Calculated properties

According to DD-RSH-CAM, rhombohedral LiK2Rb3As2 [#166] has a calculated band gap of 1.46 eV.